Calculated properties

Calculations on the (11-20) surface of TiS [P63/mmc] (8.0 Å film) with MACE-MPA-0 (machine-learned potential) yield an E_surf of 1.1 J/m².

Calculations on TaCrAlC [P63mc] with PET-OMat-S (machine-learned potential) yield a shear modulus (VRH average) of 106.9 GPa, a VRH Young's modulus of 262.2 GPa, an elastic constant C11 of 296.8 GPa, an elastic constant C12 of 85.21 GPa, an elastic constant C13 of 103.5 GPa and an elastic constant C33 of 257.1 GPa.

With PBEsol, we obtain for a neutral Sn vacancy in a sheet of SnTiO3 (30-atom cell) (remark: doubtful) an E_vac − E_VBM of 5.8 eV.

Calculations on the (101) facet of tetragonal Ni5Cu [P4/mmm] (4.8 Å thin film) with PBEsol+SOC yield a work function of 4.8 eV.

Calculations on the (100) surface of LaSeO3F [P-1] (9.2 Å film) with PBEsol yield an E_surf of 0.4 J/m².

With HSE06, we obtain for the (11-20) facet of rhombohedral NiAgF2 [R-3m] (4.4 Å thin film) a magnetic moment per atom of 0.4 μ_B/atom.

With r2SCAN+rVV10, we obtain for the (100) facet of orthorhombic LaScAl2O6 [Imm2] (10.6 Å thin film) (remark: doubtful: the cells may differ in a second way, such as a distortion that only some of them made, so their differences needn't come from the stated change) a calculated smallest direct gap of 4.035 eV.

Calculations on tetragonal TiTa4W5 [P4/mmm] with PET-MAD-S 1.6 (machine-learned potential) yield a volume of 17 A^3/atom.

With PBEsol+SOC, we obtain for a Ni-for-P substitution in orthorhombic Zn2PN3 [Cmc2_1] (25% Ni-doped) a cell spin magnetic moment of 1 Bohr magnetons, a maximum spin magnetic moment on a single atom of 0.505 Bohr magnetons and a maximum absolute local orbital moment of 0.047 Bohr magnetons.

Calculations on BiSb2GaSe6 [Cm] with r2SCAN+rVV10 yield a hole eff. mass (directional harmonic avg.) of 0.418 mₑ.

Calculations on the (10-10) facet of hexagonal Zr2Si [P-62m] (6.3 Å thin film) with HSE06 yield a N(E) within ~0.2 eV of E_F of 1.075 states/eV per atom.

With PBEsol, we obtain for the (001) facet of tetragonal Ti2Au [I4/mmm] (16.7 Å thin film) a N(E) within ~0.2 eV of E_F of 1.208 states/eV per atom.

Calculations on a neutral vacant N site (next to 1 Ga and 3 In) in rhombohedral ScIn3GaN5 [R3m] (30-atom supercell) with HSE06 yield a calculated maximum bandgap in the neighbourhood of the Fermi energy of 1.382 eV and a calculated HOMO-LUMO energy gap ΔE_HL of 0.000 eV.

With HSE06, we obtain for a N-for-O substitution in tetragonal CsK4CuO2Se [P4/mmm] (1 out of 8) a calculated HOMO-LUMO energy gap ΔE_HL of 1.689 eV, a cell spin magnetic moment of 1 Bohr magnetons and a maximum spin magnetic moment on a single atom of 0.471 Bohr magnetons.

With DD-r2SCANH, we obtain for a Bi-for-Zr substitution in tetragonal Hf3ZrO8 [I-42m] (1 out of 5) a calculated maximum bandgap in the neighbourhood of the Fermi energy of 3.579 eV, a calculated HOMO-LUMO energy gap ΔE_HL of 1.708 eV, a cell spin magnetic moment of 1 Bohr magnetons and a maximum spin magnetic moment on a single atom of 0.195 Bohr magnetons.

Calculations on the (101) facet of cristobalite-type GeO2 [P4_12_12] (12.3 Å thin film) with HSE06 yield an E_vac − E_VBM of 9.7 eV.

Calculations on the (11-20) surface of HgSbAs [P3m1] (15.8 Å film) with r2SCAN+SOC (remark: doubtful: it includes the strain energy of another functional's geometry) yield an E_surf of 0.2 J/m².

With PET-MAD-S 1.6 (machine-learned potential), we obtain for the (010) facet of monoclinic Sc2Ge2Te5 [Cm] (8.8 Å thin film) an E_surf of 0.3 J/m².

Calculations on a N-for-O substitution in orthorhombic HfO2 [Pbcn] (1 out of 16) with PBEsol yield a cell spin magnetic moment of 1 Bohr magnetons and a maximum spin magnetic moment on a single atom of 0.624 Bohr magnetons.

With rVV10, we obtain for a Fe-for-Sn substitution in alpha-SnO (1 out of 16) a ΔE_sub of 1.4 eV.

With HISS, we obtain for the (100) facet of tetragonal Rh4InSn6 [I-42m] (10.3 Å thin film) a N(E) within ~0.2 eV of E_F of 0.279 states/eV per atom.

Calculations on Sn substituting for Si in Ti2SiN [P63/mmc] (1 in 8) with r2SCAN+SOC yield a N(E) within ~0.4 eV of E_F of 0.442 states/eV per atom.

Calculations on a (0001)-oriented film of V4Mo (~9 Å thick ({111} of the parent cubic lattice), outermost V replaced by Ti) with r2SCAN+SOC yield a N(E) within ~0.2 eV of E_F of 0.907 states/eV per atom, a maximum spin magnetic moment on a single atom of 0.945 Bohr magnetons and a maximum absolute local orbital moment of 0.022 Bohr magnetons.

Calculations on As substituting for Bi in MgCu4Bi [F-43m] (1 in 4) with PET-OMAD-S (machine-learned potential) yield a ΔE_sub of -0.1 eV.